First-principles data

formula & system & theory & computed Eg^dir [eV] & strain energy per atom [meV atom⁻¹] & average in-plane stress (σxx + σyy)/2 (tensile > 0) [GPa] \\
\hline
PMCA SnZnCu2S4 & -2.4% isotropic strain within the (001) plane & HSE06 & 1.224 & 6.735 & -2.263 \\